Simulation summary

compound & case & theory & remark & result \\
\hline
reaction Cu(hfac)(vtms)* → Cu(CF3C(O)CC(CF3)O)(vtms)* + H* on Al/Cu-terminated θ-CuAl2(101) & hfac: hexafluoroacetylacetonate, vtms: vinyltrimethylsilane, SiC5H12 & optB88-vdW//rev-vdW-DF2 & this method puts whole depositions too far uphill; a bond is so stretched that an adsorbate may be little more than its pieces & reaction energy (each species adsorbed separately) 0.25 eV \\
amorphous Si3N4 with 4.3 F and 4.3 NH per nm² & etch step (*N)SiF3 + ClF3(g) → *N(ClF2) + SiF4(g) (ClF3 breaking the last Si-N back bond; once the site has reacted with 2 HF), at the Si that starts bonded to F at 1.57, F at 1.58, F at 1.58 and N at 1.67 Å, whose 1.67 Å bond breaks, 1.16 nm² cell & RPBE//r2SCAN+rVV10 & not checked against measurements; its edge-sharing tetrahedra may be unusually reactive; one patch of a glass that a learned potential made; one site of one small amorphous model; the surface is metastable, as it has a lower form & reaction energy (from the separated reactants to the separated products) -1.97 eV \\
otherwise clean Si$_{0.5}$Ge$_{0.5}$(001)-2×1 with its in-plane lattice constant fixed to that of Si (strain −2.0%) & reaction BH2* → BH* + H* (decomposition of an adsorbed fragment; the group's H moves to a surface Si atom that is three or more bonds from its site, and its B atom bonds to a surface Si atom that is two bonds from its site) at the two atoms of one dimer (Si-BH2 and Si-H), in-plane supercell area 2.36 nm² & rev-vdW-DF2//r2SCAN+rVV10 & not checked against measurements; a state with two lone dangling bonds may have a lower, spin-polarized form; one random arrangement of the alloy; the surface rearranged as it relaxed & reaction energy -0.05 eV \\
the reaction Ru(CH3NC(CH3)NCH2)(Me-amd)* → Ru(Me-amd)* + CH3NC(CH3)NCH2* on Al/Ru-terminated RuAl(110) & Me-amd: N,N'-dimethylacetamidinate & rev-vdW-DF2 & this method puts whole depositions too far uphill & reaction energy (each species adsorbed separately) 0.42 eV \\